Simulation summary

the gas-phase dissociative electron attachment e⁻ + InH2(NMe2) → InH2⁻ + NMe2 / CCSD(T)//ωB97X-D3(BJ) (remark: not checked against measurements) / thermochemical threshold at 0 K: 1.40 eV
polar dissociation of an isolated FeBr2(CO)2 molecule to FeBr(CO)2⁺ and Br⁻ by electron impact / ωB97M-V//ωB97X-D3(BJ) (remark: not checked against measurements) / thermochemical threshold at 0 K: 7.26 eV